compound  space group  method  result
monoclinic Hf5In2  C2/m, No. 12  r²SCAN  real part of the dielectric function at 633 nm 1.2; imaginary dielectric function ε2(633 nm) 21
orthorhombic NiMn5O4(BO3)2  Pmc21, No. 26  r²SCAN+U shifted to the HSE06 gap  RI at 589 nm (along a) 3.85; refractive index along the b axis at 589 nm 1.95; c-axis refractive index at 589 nm 2.15
rhombohedral BaCa2Ag2Sn2  R-3m, No. 166  r²SCAN  C_abs/V of a small sphere in water (400–700 nm) 14 μm²/μm³; C_abs/V of a small sphere in water (700–1350 nm) 2.3 μm²/μm³
tetragonal LaTa2Ru3  P4/mmm, No. 123  r²SCAN  mean Bader basin volume V_Bader of La 21.2 Å3; mean Bader basin volume V_Bader of Ta 13.2 Å3; mean Bader basin volume V_Bader of Ru 20.0 Å3
orthorhombic La2GeN  Cmcm, No. 63  r²SCAN  mean Bader basin volume V_Bader of La 23.6 Å3; mean Bader basin volume V_Bader of Ge 25.7 Å3; mean Bader basin volume V_Bader of N 18.6 Å3
orthorhombic NaPd4P2  Cmmm, No. 65  r²SCAN  spectral extent of optical hyperbolicity 0.00 eV; average interband ε₂ between 800 and 2500 nm 36
hexagonal CaC6  P63/mmc, No. 194  r²SCAN  resistivity–mean free path product along the worst axis 30.3 ×10⁻¹⁶ Ω m²
monoclinic K5GaSn2  P21/m, No. 11  r²SCAN  effective electron mass at 14° to the [101] direction 0.20 mₑ; electron mass transverse to that direction 0.32 mₑ
orthorhombic Sr2ZnZrSe5  Cmc21, No. 36  r²SCAN+rVV10  44 component of the elastic stiffness tensor in Voigt notation 24.1 GPa; 55 component of the elastic stiffness tensor in Voigt notation 35.3 GPa; 66 component of the elastic stiffness tensor in Voigt notation 30.4 GPa
cubic Tl3ScF6  Fm-3m, No. 225  r²SCAN  mean Bader basin volume V_Bader of Tl 30.3 Å3; mean Bader basin volume V_Bader of Sc 7.9 Å3; mean Bader basin volume V_Bader of F 16.1 Å3
LaAsTe  Pnma  r²SCAN+rVV10  44 component of the elastic stiffness tensor in Voigt notation 37.7 GPa; 55 component of the elastic stiffness tensor in Voigt notation 33.0 GPa; 66 component of the elastic stiffness tensor in Voigt notation 61.5 GPa
cubic AgCu3Mn4O12  Im-3, No. 204  r²SCAN+U  ⟨q_Bader⟩(Ag) 0.90 e; ⟨q_Bader⟩(Cu) 1.25 e; ⟨q_Bader⟩(Mn) 2.04 e; ⟨q_Bader⟩(O) -1.06 e